Computed values

Compound & Symmetry & Case & Method & Remark & Result \\
\hline
GaN (gallium nitride) & - & Ge$_{N}$ defect, total magnetic moment 1 μB for q = +4 and 2 μB for q = +3, metastable configuration at q = +4 & DFT-HSE06 & it has rearranged away from the named sites; one charge is never the lowest (negative U); the same atoms are lower as another defect; the spin is unsure; a lower electronic state was found; such values missed their lab check & reorganisation energy λ for q = +4, starting at the q = +3 equilibrium geometry 0.82 eV; reorganisation energy λ for q = +3, starting at the q = +4 equilibrium geometry 1.86 eV \\
AlOF in the amorphous phase & - & reaction AlCl* + F* + SiCl4(g) → AlCl2* + SiFCl3(g) at a top Al atom (originally bonded to 4 F and 2 O), reconstructed surface, 1.39 nm² cell & rev-vdW-DF2//r2SCAN+rVV10 & not checked against measurements; a state may be metastable; one site of one small amorphous model & reaction energy of the ligand's uptake -0.03 eV \\
Pt (platinum) & Fm-3m, #225 & H adatom on the (111) surface, (332) vicinal, no reconstruction, step B (close-packed, triangular microfacet), 12.8 Å terraces, 1 H/8.3 Å of step & RPBE on rescaled PBEsol geometries & not checked against measurements; a single point with large forces left, so relaxing it would change the energy; the binding is too near zero to tell its sign & E$_{terrace}$ − E$_{step}$ (total energies at the most stable site of each kind, positive if the step is preferred) -0.01 eV; change in step formation energy per unit length when H moves from a terrace site to a step site 2 meV/Å; log₁₀(θ$_{step}$/θ$_{terrace}$) for the most favorable step and terrace sites in the dilute Boltzmann limit at 25 °C -0.2; log₁₀(θ$_{step}$/θ$_{terrace}$) for the most favorable step and terrace sites in the dilute Boltzmann limit at 200 °C -0.1; log₁₀(θ$_{step}$/θ$_{terrace}$) for the most favorable step and terrace sites in the dilute Boltzmann limit at 400 °C -0.1 \\
gaseous PdCp⁻ & - & singlet, rearranged, anion of: (cyclopentadienyl)palladium & ωB97X-D3(BJ) & - & ZPVE 2.189 eV \\
Y on Hf's site near the interface of monoclinic HfO2(001) on amorphous SiO2 & - & interface 2, 0.9 Å deep in monoclinic HfO$_2$, 7 bonds to O & DFT-HSE06 & one site in one model; a metastable level; this method missed its lab check & (0/-1) charge transition level above the VBM of amorphous SiO$_2$ 2.06 eV; E$_C$ − E$_t$ (0/-1, a-SiO$_2$) 5.41 eV \\
isolated neutral P–In diatomic system & - & lowest-energy state found, zero impact parameter, as a function of c.m. collision energy & scalar-relativistic CCSD(T) & not checked against measurements & distance of closest approach at 1000 eV 0.556 Å; distance of closest approach at 3000 eV 0.3772 Å \\
glassy InGaZnO$_4$ & - & one H2 molecule, bottleneck ring of one model cell (2 Ga, 1 In, 2 Zn, 5 O), center-to-nearest-atom distance 1.55 Å in the undisturbed glass, minimum contact distance 1.86 Å (H···O) & transition-state theory on r2SCAN+rVV10 & not checked against measurements; a learned potential made the glass; bonds of the glass change; for the intact gas, which may also react with the glass; uncertain by an order of magnitude or more; a real film may be far more permeable & log_10 of the 25 °C dilute-gas permeability through that cell, expressed in mol s⁻¹ m⁻¹ Pa⁻¹ -45.0; log_10 of the 200 °C dilute-gas permeability through that cell, expressed in mol s⁻¹ m⁻¹ Pa⁻¹ -33.4; log_10 of the 400 °C dilute-gas permeability through that cell, expressed in mol s⁻¹ m⁻¹ Pa⁻¹ -27.6 \\
HCO adsorbed on Al-terminated γ-TiAl(110) & - & - & rev-vdW-DF2 & some starts fell apart, so it may be short-lived & net QTAIM charge on the adsorbate -1.97 e; ΔWF on adsorption, 1.37 nm² per adsorbate -0.14 eV; highest harmonic vibrational frequency of the adsorbate 2987 cm⁻¹ \\
a vacancy of S beside a vacancy of S across the layer in free-standing monolayer 1T-ZrS2 & - & - & dielectric-dependent range-separated hybrid r2SCAN & a shallow level, mostly set by the cell's size; depends on the cell's size; the same atoms are lower as another defect; such values missed their lab check & transition level ε(1+/0) measured from the VBM 2.19 eV; transition level ε(1+/0) measured down from the CBM 0.67 eV; ε(+1/0) − E$_{vac}$ -5.32 eV \\
polar orthorhombic (Pca21) Hf0.5Zr0.5O2 with Ga on 6.25% of the cation sites and compensating vacancies on 1.56% of the O sites & - & (001) film at 0% biaxial strain, one quasi-random Hf15Zr15Ga2O63 cell, single domain, axis 1 the long one and 3 along the polarization as counted from fluorite & DFT (LDA) & not checked against measurements & effective piezoelectric coefficient d$_{33}$,f of a clamped film along the film normal -3.07 pm/V \\
HN(CH3)2 adsorbed on Al-terminated RuAl(100) & - & - & rev-vdW-DF2 & - & adsorption-induced change in zero-point energy 0.07 eV; net QTAIM charge on the adsorbate -0.14 e; ΔWF on adsorption, 1.07 nm² per adsorbate -0.79 eV; highest harmonic vibrational frequency of the adsorbate 3268 cm⁻¹ \\
Ca-doped rocksalt Al$_{0.67}$Sc$_{0.33}$N with 18.8% cation substitution and charge-compensating vacancies on 6.25% of the nitrogen sites & - & cell and ions relaxed to zero stress, single Al$_{23}$Sc$_{16}$Ca$_9$N$_{45}$ SQS cell & r2SCAN+rVV10 & - & V per cation 22.14 Å^3 \\